r²SCAN+U predicts that orthorhombic Sc2V3O6 in #62 has a calculated E_g^dir of 1.82 eV.
DFT-r2SCAN gives tetragonal LaTi4Pd2 in #129 (remark: the magnetic order is undecided) a magnetization M of 0.20 Bohr magnetons per atom.
DFT-r2SCAN gives the (110) surface plane of tetragonal Ti2MnC2H in #129 a vacuum work function of 4.28 eV.
DFT-HSE06 gives triclinic Sr2Y2Al3TaO12 in #1 a calculated E_g^dir of 5.44 eV and a calculated band gap including spin-orbit coupling of 5.36 eV.
DFT-r2SCAN predicts that orthorhombic NaYV2O6 in #31 has a volumetric mass density of 4.92 g/cc, a decomposition energy (negative if stable) of 53 meV per atom, an energy of cohesion of 6.05 eV per atom and a density of states at the Fermi energy of 0.32 per eV per atom.
DFT-PBEsol predicts that the (111) surface plane of cubic ScNi3H in #221 (spin-paired calculation) has a vacuum work function of 4.44 eV.
r²SCAN+rVV10 gives Cs2NaH in R-3m an enthalpy of formation of -0.08 eV per atom.
r²SCAN+U gives orthorhombic ZnMn3Ti2O8 in #44 a maximum local magnetic moment of 4.14 μB, a saturation magnetisation μ_0M_s of 0.00 T and an energy gain of the FM state over the most stable alternative spin configuration of -34.7 meV per magnetic atom.